## marcasite-type iron diselenide, +2% biaxial strain parallel to (010)
LDA+U results
energy relative to the unstrained cell: 11.28 meV/atom
mean in-plane stress, positive in tension: 5.584 GPa

## LaRu₃Si₂ (lanthanum ruthenium silicide) (P6/mmm, hexagonal), -1% biaxial strain parallel to (10-10)
PET-OMat-S (machine-learned potential) results
energy relative to the unstrained cell: 3.290 meV/atom
mean in-plane stress, positive in tension: -3.192 GPa

## In₂GaSb₃ (indium gallium antimonide) (Cc, monoclinic), (010) in-plane biaxial strain of +1%, no out-of-plane cell relaxation
PBE results
energy relative to the unstrained cell: 1.833 meV/atom
mean in-plane stress, positive in tension: 0.886 GPa

## zinc blende mercury selenide (F-43m, cubic), +1.2% biaxial strain parallel to (111)
Stillinger-Weber (force field) results
energy relative to the unstrained cell: 2.141 meV/atom
mean in-plane stress, positive in tension: 1.006 GPa

## ordered SnS₀.₂Te₀.₈ (I4/mmm, tetragonal), +1.5% [001] uniaxial strain, lateral dimensions fixed
PET-OMAD-S (machine-learned potential) results
energy relative to the unstrained cell: 2.378 meV/atom
uniaxial stress, positive in tension: 1.666 GPa

## In2GaAlSb4 (Pmm2), -1% uniaxial strain along [010]
MACE-MPA-0 (machine-learned potential) results
energy relative to the unstrained cell: 0.586 meV/atom
uniaxial stress, positive in tension: -0.575 GPa

## PbCdSSe (R3m, rhombohedral), +2% [0001] uniaxial strain, lateral dimensions fixed
MACE-MPA-0 (machine-learned potential) results
energy relative to the unstrained cell: 2.143 meV/atom
uniaxial stress, positive in tension: 1.330 GPa

## BaCdAsF (P4/nmm, tetragonal), +3% [001] uniaxial strain, lateral dimensions fixed
MACE-MPA-0 (machine-learned potential) results
energy relative to the unstrained cell: 3.432 meV/atom
uniaxial stress, positive in tension: 1.499 GPa

## ZrNbN₂ (zirconium niobium nitride) (Imma, orthorhombic), uniaxial [100] strain of +1%
PET-OMat-S (machine-learned potential) results
energy relative to the unstrained cell: 0.776 meV/atom
uniaxial stress, positive in tension: 2.193 GPa

## InAl₃NAs₃ (Cm, monoclinic), (001) in-plane biaxial strain of +3%, no out-of-plane cell relaxation
GFN1-xTB (tight binding) results
energy relative to the unstrained cell: 15.69 meV/atom
mean in-plane stress, positive in tension: 4.035 GPa

## willemite-II silicon nitride, (111) in-plane biaxial strain of +3%, no out-of-plane cell relaxation
PBE results
energy relative to the unstrained cell: 33.18 meV/atom
mean in-plane stress, positive in tension: 17.07 GPa

## CuAu-ordered Ga₀.₅Al₀.₅As, -1% biaxial strain parallel to (001)
PBE results
energy relative to the unstrained cell: 1.666 meV/atom
mean in-plane stress, positive in tension: -1.108 GPa